HfZrO4 (HZO) in Pc, carbon substitutional on oxygen, polar orthorhombic phase, Hf and Zr in alternate (001) planes, charge -1, spin 1/2, on the O site with 2 Hf and 2 Zr at a mean 2.19 Å, about C1 symmetry; hybrid DFT (HSE06) (remark: this charge is never the stable one); net spin magnetization summed over all C sites: 0.67 electrons; net spin magnetization summed over all Hf sites: 0.05 electrons; net spin magnetization summed over all O sites: 0.19 electrons; net spin magnetization summed over all Zr sites: 0.09 electrons
a-InGaZnO4 at a low density of 4.75 g/cm³, Ga atom (neighbours O at 1.88, 1.92, 2.00 and 2.01 Å; H at 1.68 Å; nearest metal Zn at 2.77 Å; 1.68 Å from the defect) at interstitial H (charge -1; as H on metal; nearest metals Ga at 1.7 Å, Zn at 1.8 Å, Ga at 3.1 Å, In at 3.4 Å and In at 3.5 Å); LAK ΔSCF on r2SCAN geometries (remark: not checked against measurements; a learned potential made the glass; usually not the lowest form at this charge; without the cell's charged background, about 0.2 eV higher per unit of positive charge); Ga 2p XPS binding energy shift vs. the mean over Ga atoms in the defect-free film: -0.31 eV
niobium and nitrogen co-doped monoclinic ZrO2 (P21/c) with cation-site and anion-site dopant fractions of 3.12% and 1.56% respectively, stress-free, one quasi-random Zr31NbO63N cell; r2SCAN+rVV10; average clamped static dielectric constant: 20.3; minimum principal static dielectric constant (clamped, constant strain): 16.3; median principal value of the static relative permittivity tensor, constant strain: 21.6; largest eigenvalue of the static dielectric tensor at fixed strain: 23.1
gaseous Co(iPr-amd), name: (N,N'-diisopropylacetamidinato)cobalt; ωB97M-V//ωB97X-D3(BJ); positive-ion energy change on relaxing from the neutral's geometry: -0.25 eV